Compound; Case; Method; Remark; Initial-state adsorption energy Ead (negative for binding) [eV]; Reaction energy from separated reactants to product at the most favorable site found [eV]
a-SiO2 with a free-OH surface coverage of 1.4 groups/nm²; "etch step (*O)2Si(OH)2 + H2O(g) → (*O)Si(OH)3 + *OH (H2O breaking the Si-O back bond, with a neighbouring group of the surface as the proton's relay; once the site has reacted with 1 H2O), reacting Si initially has O nearest neighbors at 1.61, 1.63, 1.63 and 1.64 Å and loses its bond to the one at 1.63 Å, 1.45 nm² cell"; RPBE//r2SCAN+rVV10; "not checked against measurements; one patch of a glass that a learned potential made; one site of one small amorphous model; the surface is metastable, as it has a lower form"; -0.14; -0.28